Computed values

first transition state in the aqueous oxidation of the Ge-Ge bond of GeH(GeH3)(OH)-GeH3 (a cluster model of germanium) by peracetic acid, 3 further explicit waters, etchant at 1 mol/L, multistep oxidation; at this point: Ge-O forms and 2 H transfers
functional: B3LYP-D4/C-PCM
Ge-Ge distance (bond to the leaving group): 2.437 Å
magnitude of the imaginary frequency: 87 cm-1
Ge-O distance (forming bond): 2.360 Å
angle between the forming bond and the bond to the leaving group: 89 degrees

Si(100)(2×1) with 0.5 ML OH and 0.5 ML H paired on each dimer, with OH confined to one side of the row, C atom (in C5H2F6O2; bonded to H and 2 C) of reacted hexafluoroacetylacetone (enol) (inserted into a surface Si-Si bond), adsorbed at a surface density of 0.85 × 10¹⁴ per cm²
functional: PBEsol ΔSCF on r2SCAN+rVV10 geometries
remark: its lab check passed, but had no case like this; other products may be lower
core-level C 1s binding energy (from the vacuum level of the adsorbate-free surface, calibrated to one measured line): 289.38 eV

gas-phase reaction TiEt(NMe2)3 → TiH(NMe2)3 + C2H4
functional: transition-state theory on PBE0-D3(BJ)
remark: not checked against measurements
log10 of the high-pressure rate constant in s⁻¹ (200 °C): -5.3
log10 of the high-pressure rate constant in s⁻¹ (300 °C): -2.1
log10 of the high-pressure rate constant in s⁻¹ (400 °C): 0.1

GaN, layered hexagonal, buckling suppressed by constraint, Gd dopant on 50% of cation sites, fully relaxed, single Ga24Gd24N48 SQS
functional: r2SCAN
remark: not checked against measurements
lattice constant a: 3.696 Å
lattice constant c: 4.984 Å

O-site N dopant in amorphous InGaZnO (In/Ga/Zn = 3/2/1), at an O site originally bonded to Ga at 1.88 Å, Zn at 2.15 Å, In at 2.17 Å, Ga at 2.25 Å
functional: HSE06
remark: a learned potential made the glass; not checked against measurements, and a related check on crystals missed; the RPA puts such levels lower in energy; one site in one model
transition level below conduction band (+1/-1): 1.20 eV

H2 adsorbate on hydroxylated monoclinic HfO2(-111) with surface densities of 2.3 nm⁻² terminal OH, 2.3 nm⁻² bridging OH and 2.3 nm⁻² H2O, coverage 0.76 × 10¹⁴ cm⁻², molecular state
functional: r2SCAN+rVV10
shortest bond from adsorbate H to surface Hf: 2.59 Å
largest change in H-H bond length on adsorption: 0.011 Å

amorphous InGaZnO4 of low density (5.53 g/cm³), O atom (neighbours Ga at 1.83 Å (which has 4 O), Ga at 1.92 Å (4 O), In at 2.06 Å (5 O); 1.38 Å from the defect) at an O vacancy (charge +2; the missing O was bonded to 1 In, 2 Ga and 1 Zn; nearest metals Ga at 2.1 Å, Ga at 2.2 Å, In at 2.5 Å, Zn at 2.8 Å and Ga at 3.7 Å), 1 eV broadening, energy scale calibrated to ZnO's measured peak
functional: r2SCAN with half a core hole
remark: such values missed their lab check; a learned potential made the glass
onset of the O K-edge absorption (where the cross-section reaches 0.25 Mb): 532.17 eV
centroid of the O K-edge absorption (over 528 to 548 eV): 539.39 eV
peak energy of the O K-edge absorption (1st of 4 peaks): 534.3 eV
peak energy of the O K-edge absorption (2nd of 4 peaks): 536.6 eV
peak energy of the O K-edge absorption (3rd of 4 peaks): 544.0 eV
peak energy of the O K-edge absorption (4th of 4 peaks): 546.5 eV

α-Al2O3, N on the O site paired with N on the O site (N_O–N_O), charge -1, spin 1/2, about C1 symmetry, nucleus: Al with 5 O at 1.87 to 2.01 Å and 1 N at 1.98 Å, 1.98 Å from the atom with the most spin
functional: r2SCAN on HSE06 geometries
net spin on the atom (in its Voronoi cell): 0.007 electrons

interstitial H in non-crystalline In-Zn oxide of metal ratio In:Zn = 1:3, charge state +1, H forms a hydroxyl on an O with two Zn neighbours (2.06, 2.07 Å) and one In (2.18 Å), nearest other O 1.96 Å from H
functional: r2SCAN
remark: a learned potential made the glass; this method's wavenumbers just missed their lab check
harmonic O-H stretch wavenumber: 3455 cm-1
O-H bond length: 0.979 Å
Bader charge of H: 0.58 e

La6Ge3I5 (C2/m, No. 12), structure optimized with r2SCAN, axes chosen so that a > c > b
functional: LAK + Boltzmann transport with a constant mean free path
remark: the same calculation in r2SCAN missed its lab check; without dispersion, so weakly bound layers or chains may lie too far apart; so anisotropic that a polycrystal's value can lie far from the mean
apparent carrier density from the size of the mean Hall coefficient at 295 K: 0.243 ×10²² cm⁻³
Hall mobility at 295 K per nm of mean free path: 3.50 cm²/(V s)

amorphous SiO2 film surface with an areal OH density of 4.1/nm², dimethylbis(methylcyclopentadienyl)hafnium adsorbed on a full inhibitor layer of (dimethylamino)trimethylsilane (bound by SiMe3(NMe2) + H* → SiC3H9* + C2H7N; 2.8 per nm²), less one molecule per cell,, 1.45 nm² supercell
functional: r2SCAN+rVV10
remark: one patch of a glass that a learned potential made; the slab has a lower form
shortest distance from the molecule's H to the surface's O: 2.38 Å
height of the precursor's Hf above the undisturbed layer's top heavy atom: 2.2 Å
net Bader charge of the adsorbed molecule: 0.01 e

InP (F-43m) with Cd on 3.7% of the In sites (7.3×10²⁰ cm⁻³), periodic array of neutral dopants, at the undoped r2SCAN+rVV10 lattice, no spin-orbit coupling
functional: r2SCAN
remark: not checked against measurements
number of free holes per dopant: 1

dissociative electron capture by gaseous VOCl2 to give VCl2 + O⁻
functional: CCSD(T)//ωB97X-D3(BJ)
remark: not checked against measurements; some of this molecule's thresholds have a large triples correction
thermochemical threshold energy at 0 K: 4.68 eV

elementary step SiF4* + * → SiF3* + F* on TaSi2(10-12) with Si termination
functional: rev-vdW-DF2
remark: this method missed its lab check
activation barrier from the adsorbed reactant: 0.65 eV
energy of the transition state relative to the gas-phase reactant: 0.42 eV

Mo(C2H5)Cl3 adsorbed on Mo(110)
functional: rev-vdW-DF2
remark: a bond is so stretched that an adsorbate may be little more than its pieces
C-C bond length within the adsorbate: 1.53 Å
longest Mo-Cl bond length within the adsorbate: 2.43 Å

Hf0.5Zr0.5O2:Ge (polar orthorhombic, Pca2_1) with Ge on 3.12% of cation sites and 1.56% of O sites vacant, the vacancies uncompensated, fully relaxed, single Zr16Hf15GeO63 SQS
functional: r2SCAN
remark: not checked against measurements
lattice constant a: 5.275 Å
lattice constant b: 5.045 Å
lattice constant c: 5.091 Å